Task: estimate the PBEsol result for V5SeS3 (space group Cm).
Answer: volume 14.0 Å³/atom